Simulation summary

A neutral Fe-on-Sn antisite defect (Fe(Sn)) in TaMnFeSn (F-43m) (32 atoms per supercell) was studied in PBEsol+DMFT, where its largest lasting moment of a d shell in the paramagnet equals 2.339 μB and its largest instantaneous moment of a d shell equals 2.638 μB.
Within PBEsol+DMFT, Fe₃Co (I4/mmm) is found to have a largest lasting moment of a d shell in the paramagnet of 2.010 μB and a largest instantaneous moment of a d shell of 2.450 μB.